Crystal & System & Functional & r$_{min}$(Sn–O), charge state q = 0 [Å] & Displacement of Sn from the lattice site in charge state 0 [Å] & r$_{min}$(Sn–O), charge state q = -2 [Å] & Displacement of Sn from the lattice site in charge state -2 [Å] \\
\hline
monoclinic HfO$_{2}$ & tin dopant on a hafnium site & HSE06 & 2.03 & 0.05 & 2.13 & 0.13 \\